Simulation summary

When a regular As-As bond with added H near the interface of Al2O3 on As-terminated In0.5Ga0.5As(001) (distance from interface 1 1.2 Å, within In0.5Ga0.5As, upper (001) face ending in As and adjoining Al2O3) is calculated with DFT (r2SCAN) (remark: one site in one model; shallow levels aren't counted; includes a wider rearrangement of the stack), the stable charge state q for E_F anywhere in the In0.5Ga0.5As band gap is 1 e.